1. CdZnSnSb2Se (P3m1): r2SCAN+rVV10 total magnetic moment per atom 0.00 Bohr magnetons per atom
2. ZnIn₂SiN₄ (P2₁/c, no. 14): r²SCAN total magnetic moment per atom 0.00 Bohr magnetons per atom
3. Fe3TaSe5 (C2): r2SCAN+rVV10 (remark: the magnetic order is undecided) total magnetic moment per atom 0.42 Bohr magnetons per atom
4. Cu7NiAl8S16 (P-4m2): GGA-PBEsol (remark: the magnetic order is undecided) total magnetic moment per atom 0.03 Bohr magnetons per atom
5. Lu₃GaC (lutetium gallium carbide) (Pm3̄m, no. 221): r²SCAN total magnetic moment per atom 0.00 Bohr magnetons per atom
6. Ba2CaGe2 (Pnma): r²SCAN total magnetic moment per atom 0.00 Bohr magnetons per atom
7. MnFe2O4 (R-3m): r2SCAN+U+rVV10 total magnetic moment per atom 0.00 Bohr magnetons per atom [measured: MnFe2O4 (spinel, Fd-3m): saturation moment per atom = 0.65 μB (about 80% normal spinel)]
8. InMo3F12 (R-3m): r²SCAN total magnetic moment per atom 0.00 Bohr magnetons per atom
9. NaV₄O₈ (sodium vanadium oxide) (P1̄, no. 2): r2SCAN+U (remark: the magnetic order is undecided) total magnetic moment per atom 0.38 Bohr magnetons per atom
10. BaS₃O₉ (Imm2, no. 44): HSE total magnetic moment per atom 0.00 Bohr magnetons per atom
11. CuFeRh₂O₅ (copper iron rhodium oxide) (P6₃/mmc, no. 194): r2SCAN+U+rVV10 (remark: the magnetic order is undecided) total magnetic moment per atom 0.00 Bohr magnetons per atom
12. TlIn₃S₅ (thallium indium sulfide) (P2₁/m, no. 11): r²SCAN total magnetic moment per atom 0.00 Bohr magnetons per atom
13. La₂Pd₃Ge (lanthanum palladium germanide) (R3̄m, no. 166): r²SCAN total magnetic moment per atom 0.00 Bohr magnetons per atom
14. PdCr2Se4 (P-1): r2SCAN+rVV10 total magnetic moment per atom 0.00 Bohr magnetons per atom
15. BeF2 (P42/m): r2SCAN0 total magnetic moment per atom 0.00 Bohr magnetons per atom
16. InCr₂BS₆ (P4₂/nnm, no. 134): r2SCAN+rVV10 total magnetic moment per atom 0.00 Bohr magnetons per atom
17. PbZr2O2 (I4/mmm): GGA-PBEsol total magnetic moment per atom 0.00 Bohr magnetons per atom
18. InTaN (indium tantalum nitride) (Cmc2₁, no. 36): r²SCAN total magnetic moment per atom 0.00 Bohr magnetons per atom
19. Ge2S3F2 (Pnma): r2SCAN+rVV10 total magnetic moment per atom 0.00 Bohr magnetons per atom
20. CaZrP2 (R-3m): r²SCAN total magnetic moment per atom 0.00 Bohr magnetons per atom
21. Rb4Ba6Ni5Ir5O30 (R-3m): r²SCAN (remark: the magnetic order is undecided) total magnetic moment per atom 0.30 Bohr magnetons per atom
22. TiIr₂O₆ (titanium iridium oxide) (P2₁/c, no. 14): r²SCAN total magnetic moment per atom 0.00 Bohr magnetons per atom
23. Cu3WO5 (Amm2): r2SCAN+U total magnetic moment per atom 0.00 Bohr magnetons per atom
24. LiV₂Mo₄N₈ (lithium vanadium molybdenum nitride) (Cmcm, no. 63): GGA-PBEsol total magnetic moment per atom 0.00 Bohr magnetons per atom
25. SrLaFeMoO₆ (P4̄2c, no. 112): r2SCAN+U total magnetic moment per atom 0.00 Bohr magnetons per atom
26. Nb4SiC2 (Cmcm): r²SCAN total magnetic moment per atom 0.00 Bohr magnetons per atom
27. Mo2P (Fm-3m): r²SCAN total magnetic moment per atom 0.00 Bohr magnetons per atom
28. Pt₂O₃ (platinum oxide) (R3̄m, no. 166): r²SCAN total magnetic moment per atom 0.00 Bohr magnetons per atom
29. Al₂MoTe₄ (aluminum molybdenum telluride) (R3̄, no. 148): r2SCAN+rVV10 total magnetic moment per atom 0.00 Bohr magnetons per atom
30. BiCrBPTe6 (Pca21): r2SCAN+rVV10 total magnetic moment per atom 0.00 Bohr magnetons per atom
31. Fe₈NH (P4/mmm, no. 123): r²SCAN total magnetic moment per atom 2.11 Bohr magnetons per atom
32. Ir₂O₃ (iridium oxide) (Ia3̄, no. 206): r²SCAN total magnetic moment per atom 0.00 Bohr magnetons per atom